First-principles data

* Au4Ti3 (space group I4/mmm, tetragonal), V_Au⁰ (10-fold site), 35 atoms/cell: N12 average DOS within approximately ±0.4 eV of the Fermi level 0.774 states/eV per atom, spin polarization near EF 4.02 %, total spin moment per cell 1.249 Bohr magnetons, maximum spin magnetic moment on a single atom 0.211 Bohr magnetons
* LiTl2FeF6 (space group Fm-3m), neutral F interstitial, 30-atom cell, from the pure elements: DFT (r2SCAN) (remark: doubtful: the cell isn't fully relaxed) formation energy E_f 0.2 eV
* IrRh3Ta12 (space group Fm-3, cubic): OFR2 average DOS within approximately ±0.4 eV of the Fermi level 0.618 states/eV per atom
* CoNi5Rh4 (100) surface (space group C2/m, monoclinic), 12.8 Å thin film: DFT (PBEsol) average DOS within approximately ±0.2 eV of the Fermi level 1.661 states/eV per atom, spin polarization near EF -21.43 %, maximum spin magnetic moment on a single atom 1.797 Bohr magnetons
* Cu2MnSe4Si (space group I-42m, tetragonal), V_Cu⁰, 32 atoms/cell: DFT (r2SCAN) total spin moment per cell 19 Bohr magnetons, maximum spin magnetic moment on a single atom 4.411 Bohr magnetons
* CuIrMg3Y3Zn (space group P3, trigonal), C_i⁰, 27-site supercell, all Δμ = 0 relative to the elemental phases: MACE-MPA-0 (machine-learned potential) formation energy E_f 1.0 eV
* Au2GaZr (110) surface (space group Fm-3m, cubic), 4.6 Å thin film: DFT (r2SCAN) surface energy σ 1.1 J m⁻²
* AsS2Sc4 (space group P2_1/m, monoclinic), Si_As, 1-in-4 replacement: DFT (r2SCAN) average DOS within approximately ±0.4 eV of the Fermi level 0.567 states/eV per atom
* KSrBrI2 (space group Cmcm), S substituting for Br, 25% S: TASK total spin moment per cell 1 Bohr magnetons, maximum spin magnetic moment on a single atom 0.474 Bohr magnetons
* C2S2YZr3 (space group P3m1, trigonal), P_C (next to 6 Zr), 1-in-8 replacement: DFT (r2SCAN) substitutional energy -0.2 eV
* Ag5Al3 (space group C2/m, monoclinic), V_Ag⁰ (site 3 of 3), Ag-rich environment, 24 atoms per supercell: DFT (PBEsol) formation energy E_f 0.8 eV
* Li3AgCu2P2S8 (space group C2): DFT (r2SCAN) mean atomic volume 19 A^3/atom
* Al2NbV (space group P4/mmm, tetragonal): hybrid DFT (HSE06) average DOS within approximately ±0.4 eV of the Fermi level 0.476 states/eV per atom
* In2LaMgPd4 (space group R-3m, rhombohedral): DFT (PBEsol) (remark: without LO-TO splitting) highest-frequency Γ mode without LO–TO splitting 307 cm-1
* Cl6KNa2Y (space group R3, rhombohedral), Se_Cl (site 1 of 2), 1-in-18 replacement: RS-DDH calculated highest occupied to lowest unoccupied eigenvalue gap 3.839 eV, total spin moment per cell 1 Bohr magnetons, maximum spin magnetic moment on a single atom 0.720 Bohr magnetons
* ordered In0.75Al0.25As (space group R-3m, rhombohedral), Al_As⁰ (next to 6 In), 32-site supercell, all Δμ = 0 relative to the elemental phases: DFT (LDA) (remark: doubtful: it includes the strain energy of another functional's geometry) formation energy E_f 0.7 eV
* Au4Si4Y3 (space group Immm, orthorhombic): DFT (PBEsol) average DOS within approximately ±0.4 eV of the Fermi level 0.377 states/eV per atom
* rock-salt tin monoselenide (space group Fm-3m, cubic), Tl_Sn, 1-in-16 replacement: hybrid DFT (HSE06) calculated highest occupied to lowest unoccupied eigenvalue gap 0.000 eV
* Ga3NPSb (010) surface (space group Cm, monoclinic), 7.5 Å thin film: DFT (r2SCAN) ionization energy 5.3 eV
* Nb5Cu (space group P4/mmm), (101) surface, 12.4 Å film: DFT (LDA) average DOS within approximately ±0.2 eV of the Fermi level 1.022 states/eV per atom
* HfS4Sn (space group C2/m, monoclinic), Ti_Sn, 1-in-6 replacement: DSH calculated width of the largest electronic gap close to EF 1.401 eV, calculated highest occupied to lowest unoccupied eigenvalue gap 1.401 eV
* FrK2NbO4 (space group I-42m): PET-MAD-S 1.6 (machine-learned potential) mean atomic volume 22 A^3/atom
* Y2BiO2 (space group I4/mmm), Se substituting for O, 1 in 10: DFT (PBEsol) average DOS within approximately ±0.4 eV of the Fermi level 0.135 states/eV per atom
* Cu7Pt3 (010) surface (space group C2/m, monoclinic), 7.5 Å thin film: DFT (r2SCAN) average nearest-neighbor distance ⟨dNN⟩ 2.549 Å, z_max − z_min of the slab's atomic positions 5.567 Å, minimum atomic pair distance r_min 2.535 Å
* CdO6SnW (100) surface (space group P4_2nm, tetragonal), 7.3 Å thin film: r2SCAN+rVV10 E_vac − E_CBM 5.2 eV
* Al4PtRh3 (space group P4/mmm, tetragonal): optB88-vdW (remark: doubtful: it includes the strain energy of another functional's geometry) enthalpy of formation -1.0 eV atom⁻¹
* Cu5Pt7 (010) surface (space group C2/m, monoclinic), 8.1 Å thin film: DFT (PBEsol) electron work function 5.1 eV
* Ag5CaMg (100) surface (space group I-4m2, tetragonal), 7.1 Å thin film: MGGAC (remark: doubtful) average DOS within approximately ±0.2 eV of the Fermi level 0.292 states/eV per atom
* NbW4S10 (space group Cm), sheet, 2 layers: DFT (r2SCAN) average DOS within approximately ±0.2 eV of the Fermi level 0.241 states/eV per atom
* C3Hf5N3Ti (space group P3m1, trigonal), B_N (site 2 of 3), 1-in-9 replacement: DFT (PBEsol) average DOS within approximately ±0.4 eV of the Fermi level 0.234 states/eV per atom
* Ni5SnAs2 (space group Immm), (001) surface, 11.1 Å film: WC (remark: doubtful: it includes the strain energy of another functional's geometry) surface energy σ 1.4 J m⁻²
* ThCu2P2 (space group P-3m1), (11-20) surface, 4.0 Å film: DFT (r2SCAN) ionization energy 3.4 eV